First-principles data

## 4H-SiC, vanadium replacing silicon complexed with the carbon vacancy, on the hexagonal site of C and the hexagonal site of Si, net spin 0 μB at charge -1 and 1 μB at charge -2, in a metastable form at charge -2
HISS results
remark: such values missed their lab check
Franck–Condon shift d_FC in charge state -1, from the geometry of charge state -2: 0.38 eV
Huang-Rhys parameter for charge state -1, from the relaxed geometry of charge state -2: 6.4
effective phonon energy at charge -1, -1/-2 configuration coordinate: 51 meV
Franck–Condon shift d_FC in charge state -2, from the geometry of charge state -1: 0.39 eV
Huang-Rhys parameter for charge state -2, from the relaxed geometry of charge state -1: 6.3
effective phonon energy at charge -2, -1/-2 configuration coordinate: 54 meV

## monoclinic HfO2 (P21/c, monoclinic), calcium-vacancy pair (Ca_Hf–V_O), on the O site with 3 Hf neighbours at a mean 2.08 Å, net spin 1 μB at charge +1 and 0 μB at charge 0
HISS results
remark: one charge is never the lowest (negative U); from an extrapolated curve; such values missed their lab check
Franck–Condon shift d_FC in charge state +1, from the geometry of charge state 0: 1.44 eV
Huang-Rhys parameter for charge state +1, from the relaxed geometry of charge state 0: 42

## baddeleyite (ZrO2), lead replacing zirconium, net spin 0 μB at charge 0 and 1 μB at charge -1
r²SCAN results
remark: one charge is never the lowest (negative U); such values missed their lab check
Franck–Condon shift d_FC in charge state 0, from the geometry of charge state -1: 1.01 eV
Huang-Rhys parameter for charge state 0, from the relaxed geometry of charge state -1: 18
effective phonon energy at charge 0, 0/-1 configuration coordinate: 51 meV
Franck–Condon shift d_FC in charge state -1, from the geometry of charge state 0: 1.01 eV
Huang-Rhys parameter for charge state -1, from the relaxed geometry of charge state 0: 19
effective phonon energy at charge -1, 0/-1 configuration coordinate: 47 meV

## α-Al2O3 (R-3c, rhombohedral), iron interstitial defect, net spin 0 μB at charge +2 and 1 μB at charge +1, in a metastable form at charge +1
r²SCAN results
remark: the spin is unsure; a lower electronic state was found; such values missed their lab check
Franck–Condon shift d_FC in charge state +2, from the geometry of charge state +1: 1.56 eV
Huang-Rhys parameter for charge state +2, from the relaxed geometry of charge state +1: 19
effective phonon energy at charge +2, +2/+1 configuration coordinate: 76 meV
Franck–Condon shift d_FC in charge state +1, from the geometry of charge state +2: 1.59 eV
Huang-Rhys parameter for charge state +1, from the relaxed geometry of charge state +2: 20
effective phonon energy at charge +1, +2/+1 configuration coordinate: 74 meV

## β-Si3N4, hafnium-oxygen pair (Hf_Si–O_i), net spin 1 μB at charge -1 and 0 μB at charge -2, in a metastable form at charge -2
HISS results
remark: one charge is never the lowest (negative U); such values missed their lab check
Franck–Condon shift d_FC in charge state -1, from the geometry of charge state -2: 1.34 eV
Huang-Rhys parameter for charge state -1, from the relaxed geometry of charge state -2: 33
effective phonon energy at charge -1, -1/-2 configuration coordinate: 36 meV
Franck–Condon shift d_FC in charge state -2, from the geometry of charge state -1: 1.67 eV
Huang-Rhys parameter for charge state -2, from the relaxed geometry of charge state -1: 42
effective phonon energy at charge -2, -1/-2 configuration coordinate: 36 meV

## wurtzite AlN, technetium replacing aluminum, net spin 4 μB at charge 0 and 5 μB at charge -1, in a metastable form at charge 0
HSE06 results
remark: such values missed their lab check
Franck–Condon shift d_FC in charge state 0, from the geometry of charge state -1: 0.88 eV
Huang-Rhys parameter for charge state 0, from the relaxed geometry of charge state -1: 20
effective phonon energy at charge 0, 0/-1 configuration coordinate: 38 meV
Franck–Condon shift d_FC in charge state -1, from the geometry of charge state 0: 0.91 eV
Huang-Rhys parameter for charge state -1, from the relaxed geometry of charge state 0: 21
effective phonon energy at charge -1, 0/-1 configuration coordinate: 37 meV

## HfZrO4 (Pc), vacancy of O next to a vacancy of O, on the O site with 2 Hf + 1 Zr neighbours at a mean 2.11 Å and the O site with 2 Hf + 2 Zr neighbours at a mean 2.19 Å, net spin 1 μB at charge +3 and 0 μB at charge +2, in a metastable form at charge +3
r²SCAN results
remark: one charge is never the lowest (negative U); the pair isn't bound at some charges; such values missed their lab check
Franck–Condon shift d_FC in charge state +3, from the geometry of charge state +2: 0.93 eV
Huang-Rhys parameter for charge state +3, from the relaxed geometry of charge state +2: 27
effective phonon energy at charge +3, +3/+2 configuration coordinate: 27 meV
Franck–Condon shift d_FC in charge state +2, from the geometry of charge state +3: 0.89 eV
Huang-Rhys parameter for charge state +2, from the relaxed geometry of charge state +3: 25
effective phonon energy at charge +2, +3/+2 configuration coordinate: 28 meV

## alpha-quartz SiO2, zirconium-hydrogen pair (Zr_Si–H_i), net spin 1 μB at charge 0 and 0 μB at charge -1, in a metastable form at charge -1
r²SCAN results
remark: one charge is never the lowest (negative U); such values missed their lab check
Franck–Condon shift d_FC in charge state 0, from the geometry of charge state -1: 2.85 eV
Franck–Condon shift d_FC in charge state -1, from the geometry of charge state 0: 2.49 eV

## Si-I, selenium-tellurium pair (Se_Si–Te_Si), net spin 0 μB at charge +2 and 1 μB at charge +1
r²SCAN results
remark: such values missed their lab check
Franck–Condon shift d_FC in charge state +2, from the geometry of charge state +1: 0.03 eV
Huang-Rhys parameter for charge state +2, from the relaxed geometry of charge state +1: 1.8
effective phonon energy at charge +2, +2/+1 configuration coordinate: 17 meV
Franck–Condon shift d_FC in charge state +1, from the geometry of charge state +2: 0.03 eV
Huang-Rhys parameter for charge state +1, from the relaxed geometry of charge state +2: 1.8
effective phonon energy at charge +1, +2/+1 configuration coordinate: 17 meV

## wurtzite ZnO (P63mc, hexagonal), chromium replacing zinc, net spin 2 μB at charge +2 and 3 μB at charge +1
r²SCAN results
remark: from an extrapolated curve; such values missed their lab check
Franck–Condon shift d_FC in charge state +1, from the geometry of charge state +2: 0.90 eV
Huang-Rhys parameter for charge state +1, from the relaxed geometry of charge state +2: 22

## beta-Ga2O3, beryllium-vacancy pair (Be_Ga–V_O), on the Ga site with 4 O neighbours at a mean 1.84 Å and the O site with 3 Ga neighbours at a mean 1.91 Å, net spin 1 μB at charge 0 and 0 μB at charge -1, in a metastable form at charge -1
DD-r2SCAN results
remark: one charge is never the lowest (negative U); from an extrapolated curve; such values missed their lab check
Franck–Condon shift d_FC in charge state -1, from the geometry of charge state 0: 1.38 eV
Huang-Rhys parameter for charge state -1, from the relaxed geometry of charge state 0: 51

## hexagonal GaN, iron interstitial defect, net spin 5 μB at charge +3 and 4 μB at charge +2
HISS results
remark: such values missed their lab check
Franck–Condon shift d_FC in charge state +3, from the geometry of charge state +2: 0.56 eV
Huang-Rhys parameter for charge state +3, from the relaxed geometry of charge state +2: 11
effective phonon energy at charge +3, +3/+2 configuration coordinate: 43 meV
Franck–Condon shift d_FC in charge state +2, from the geometry of charge state +3: 0.57 eV
Huang-Rhys parameter for charge state +2, from the relaxed geometry of charge state +3: 11
effective phonon energy at charge +2, +3/+2 configuration coordinate: 45 meV

## C (Fd-3m, cubic), carbon interstitial, net spin 0 μB at charge 0 and 1 μB at charge -1
r²SCAN results
remark: the spin is unsure; may be a broken-symmetry spin state; such values missed their lab check
Franck–Condon shift d_FC in charge state 0, from the geometry of charge state -1: 0.06 eV
Huang-Rhys parameter for charge state 0, from the relaxed geometry of charge state -1: 0.62
effective phonon energy at charge 0, 0/-1 configuration coordinate: 94 meV
Franck–Condon shift d_FC in charge state -1, from the geometry of charge state 0: 0.06 eV
Huang-Rhys parameter for charge state -1, from the relaxed geometry of charge state 0: 0.61
effective phonon energy at charge -1, 0/-1 configuration coordinate: 93 meV

## InGaZnO4 (P2/m, monoclinic), aluminum-vacancy pair (Al_Ga–V_Ga), with its cations ordered, net spin 0 μB at charge -1 and 1 μB at charge -2, in a metastable form at charge -1
HSE06 results
remark: one charge is never the lowest (negative U); a lower electronic state was found; such values missed their lab check
Franck–Condon shift d_FC in charge state -1, from the geometry of charge state -2: 0.49 eV
Huang-Rhys parameter for charge state -1, from the relaxed geometry of charge state -2: 12
effective phonon energy at charge -1, -1/-2 configuration coordinate: 27 meV
Franck–Condon shift d_FC in charge state -2, from the geometry of charge state -1: 0.54 eV
Huang-Rhys parameter for charge state -2, from the relaxed geometry of charge state -1: 13
effective phonon energy at charge -2, -1/-2 configuration coordinate: 29 meV

## hexagonal La2O3, chromium replacing lanthanum, net spin 5 μB at charge -2 and 4 μB at charge -3
r²SCAN results
remark: one charge is never the lowest (negative U); the spin is unsure; it has rearranged away from the named sites; such values missed their lab check
Franck–Condon shift d_FC in charge state -2, from the geometry of charge state -3: 0.94 eV

## c-In2O3, vacancy-fluorine pair (V_In–F_i), on the In site with 6 O neighbours at a mean 2.19 Å, net spin 1 μB at charge -1 and 0 μB at charge -2
HSE06 results
remark: one charge is never the lowest (negative U); the same atoms are lower as another defect; a lower electronic state was found; it has rearranged away from the named sites; such values missed their lab check
Franck–Condon shift d_FC in charge state -2, from the geometry of charge state -1: 2.89 eV